Computed values

According to r2SCAN on HSE06 geometries, Li on Zn's site next to a vacancy of Zn in wurtzite ZnO in P63mc (charge -1, spin 1, about C1 symmetry, nucleus: Zn with 4 O at 1.95 to 1.97 Å, 1.97 Å from the atom with the most spin, the lower in isotropic coupling's size of 2 such) (remark: the isotropic part lacks core polarization) has an isotropic part of the zinc-67 hyperfine coupling of -11.9 MHz and a b(⁶⁷Zn) (hyperfine convention A∥ = a + 2b) of 1.48 MHz.